Simulation summary

Ge(110):H (1 H per top Ge), etch step (*Ge)(*GeH)2GeH + H2O(g) → (*GeH)2GeH(OH) + *GeH (H2O breaking the Ge-Ge back bond), simulation cell of 1.36 nm² | r²SCAN+rVV10 | ZPE correction to the reactant adsorption energy 0.03 eV | ZPE correction to the reaction energy (separated reactants → product) -0.03 eV
(111) surface of silicon with one H atop every top-layer Si atom, etch step (*Si)SiI3 + I(g) → *Si• + SiI4(g) (I• breaking the last Si-Si back bond), surface area of 1.15 nm² per cell | r²SCAN+rVV10 (remark: without the halogen atom's spin-orbit coupling) | zero-point correction to the adsorption energy before reaction 0.01 eV | zero-point contribution to the reaction energy with reactants and products both at infinite separation 0.00 eV
Si0.5Ge0.5(100)-(2×1), with one H on each dimer atom, etch step (*Si)2(*SiH)GeH + HCl(g) → (*Si)2GeHCl + *SiH2 (HCl breaking the Ge-Si dimer bond), at a site where one Ge atom starts bonded to H at 1.54, Si at 2.40, Si at 2.41, Si at 2.44 Å, 1.22 nm² cell | r²SCAN+rVV10 (remark: one random arrangement of the alloy) | zero-point correction to the adsorption energy before reaction 0.03 eV | zero-point energy correction to the reaction energy, from separated reactants to product 0.06 eV
TiN(111), with a full layer of O in the places of the next N, and H on one O in three, etch step *Ti + *OH + HCl(g) → *Ti-Cl + H2O(g) (HCl turning OH into H2O), surface area of 0.93 nm² per cell | r²SCAN+rVV10 | zero-point correction to the adsorption energy before reaction 0.03 eV